First-principles data

PET-OMAD-S (machine-learned potential) predicts that TaW₃Mo₄ (space group Pmm2) has a bulk modulus B0 of 268 GPa.
DFT-PBEsol gives Nb₃As (space group Pm-3n) a wavenumber of the lowest-lying optical phonon at the Brillouin zone centre (negative if imaginary) of 141.4 1/cm.
MACE-MPA-0 (machine-learned potential) gives Mg₅CdS₂Se₄ (space group P1) an average volume per atom of 26 A^3/atom.
DFT-HSE06 gives Ga₂CO (space group R-3m) an average volume per atom of 11 A^3/atom.
MS2 gives Y₃AlO (space group Pm-3m) a density of states within about 0.2 eV of the Fermi energy of 0.591 states/eV per atom.
DFT-r2SCAN gives β-Si₃N₄ (+3.38% shear, axes [0001] and [1-100]) an average nearest-neighbor distance of 1.731 Å, a shortest N–X distance (X in the first shell) of 1.730 Å and a maximum distance from N to its first-shell neighbors of 1.740 Å.
rev-vdW-DF2 predicts that SnPtS₄ (space group P-3m1) has an average volume per atom of 21 A^3/atom.
revTPSS gives Nb3Mo (space group Immm) a density of states within about 0.2 eV of the Fermi energy of 0.986 states/eV per atom and a Fermi velocity averaged over the Fermi surface of 4.656 10⁵ m/s.
DFT-PBEsol predicts that TaNb₂Mo₃ (space group Cmmm) has a bulk modulus B0 of 236 GPa.
MACE-MPA-0 (machine-learned potential) gives Zr₄RuCu (space group Cmmm) an average volume per atom of 19 A^3/atom.
LC-ωPBE predicts that SnZnS₂ (space group R3m) (+0.75% (0001) biaxial strain) has a theoretical bandgap of 5.8 eV.
DFT-PBEsol gives LaLuCu₂O₂Te₂ (space group P4mm) a wavenumber of the lowest-lying optical phonon at the Brillouin zone centre (negative if imaginary) of 48.17 1/cm.